Calculated properties

trigonal Ga1 In2 N6 Sc3 (space group #164), neutral Sc monovacancy (V_{Sc}) (site 2 of 2), 36 atoms/cell
functional: r²SCAN
remark: doubtful: the moment doesn't fit the electron count, so bands are partly filled on this k-mesh
total magnetic moment per cell: 1.904 μ_B
max. atomic spin moment ms: 0.193 μ_B

monoclinic H1 La1 S2 (010) surface (space group #11), 13.2 Å thick
functional: HSE
remark: doubtful: it includes the strain energy of another functional's geometry
surface energy: 0.50 J/m^2

cubic Ba2 In1 Zn1 (space group #225)
functional: AM05
remark: doubtful: it includes the strain energy of another functional's geometry
formation energy per atom: -0.24 eV per atom

rhombohedral Cl2 Ge1 Y2 (space group #166)
functional: rVV10
K0: 31 GPa

monoclinic Ag7 Sn3 (space group #12)
functional: r²SCAN
formation energy per atom: 0.07 eV per atom

monoclinic Mo3 Se2 Te6 W1 (space group #8)
functional: rVV10
theoretical max. energy gap near EF: 0.530 eV
theoretical E_gap (HOMO-LUMO): 0.530 eV

tetragonal Ag1 Cu3 Pt1 (space group #107)
functional: r2SCAN+D3(BJ)
DOS within ~0.4 eV of EF: 0.327 states/eV per atom

rhombohedral Al1 As6 Ga7 P2 (space group #160), substitutional In on the Ga site (In_{Ga}) (site 4 of 7), 1/21 substitution
functional: r²SCAN
substitutional energy: 0.20 eV